Simulation summary

crystal & space group & case & functional & remark & result \\
\hline
MoNiP2 & P-3m1 & +0.8% biaxial strain in the (0001) plane & GGA-PBEsol & - & density of states within about 0.2 eV of the Fermi level 0.278 states/eV per atom; energy relative to the unstrained cell 1.718 meV/atom; mean in-plane stress, positive in tension 2.659 GPa \\
CoNi2Cu & R3m & +2.4% uniaxial strain along [11-20] & GGA-PBEsol & - & density of states within about 0.2 eV of the Fermi level 1.112 states/eV per atom; mean Fermi velocity 2.786 10⁵ m/s; spin polarisation near the Fermi level -67.20 %; largest spin moment on one atom 1.652 μB \\
Co3NiSi4 & R3 & -3% biaxial strain in the (0001) plane & WC & - & density of states within about 0.2 eV of the Fermi level 0.403 states/eV per atom \\
Bi3As5 & R3m & at 1 GPa & PBE+D3 & doubtful & density of states within about 0.2 eV of the Fermi level 0.076 states/eV per atom \\
Pt2SnTe6 & P-3m1 & -2% uniaxial strain along [1-100] & PBE+D3(BJ) & - & density of states within about 0.2 eV of the Fermi level 0.471 states/eV per atom; energy relative to the unstrained cell 2.417 meV/atom; uniaxial stress, positive in tension -1.433 GPa \\
TiTaWMo & Cmm2 & +1.6% biaxial strain in the (010) plane, other dimensions held & PW91 & - & density of states within about 0.2 eV of the Fermi level 1.084 states/eV per atom \\
CuCr2S4 & C2/m & - & GGA-PBE & not the ground state & density of states within about 0.2 eV of the Fermi level 0.483 states/eV per atom; spin polarisation near the Fermi level -26.76 %; largest spin moment on one atom 1.298 μB; energy relative to the Fd-3m structure 133.2 meV/atom \\
B27 TiSi & - & +0.75% biaxial strain in the (001) plane & r²SCAN & - & density of states within about 0.2 eV of the Fermi level 0.277 states/eV per atom; energy relative to the unstrained cell 1.461 meV/atom; mean in-plane stress, positive in tension 2.428 GPa \\